First-principles data

| Formula | Space group | Theory | Result |
|---|---|---|---|
| HfZr2Ir3 | Immm | r2SCAN | formation energy -1.01 eV per atom |
| Ca2LaAgF8 | I4/mmm | r2SCAN | BTE-calculated LTC along the a axis at 300 K using r2SCAN 2.88 W m⁻¹ K⁻¹; κ_ph(300 K) parallel to b from the Peierls–Boltzmann equation at the r²SCAN level 2.88 W m⁻¹ K⁻¹; phonon thermal conductivity along the c axis at 300 K from r2SCAN Boltzmann transport calculations 2.71 W m⁻¹ K⁻¹; mean free path above which phonons carry half of the heat at 300 K (Boltzmann transport, r²SCAN) 17.5 nm; r2SCAN-BTE orientationally averaged lattice thermal conductivity at 300 K in the isotopically pure limit 2.83 W m⁻¹ K⁻¹; τ_4ph⁻¹/τ_tot⁻¹ for heat-carrying modes (r2SCAN-BTE, T = 300 K) 11.0 % |